{"formula": "pristine Mo(110)", "case": "Mo atom (in F4Mo; bonded to 4 F, and to Mo of the surface) of reacted MoF6 (split into F4Mo (on Mo) and 2 × F (on Mo)), coverage 0.89 per nm²", "xc": "RPBE ΔSCF on r2SCAN+rVV10 geometries", "remark": "its lab check passed, but had no case like this; other products may be lower; less sure for a transition metal in a compound", "Mo 3d5/2 core-level binding energy relative to E_F (calibrated against one experimental peak) [eV]": 228.88, "E_B(Mo 3d5/2) − E_B(substrate Mo 3d5/2) [eV]": 0.98}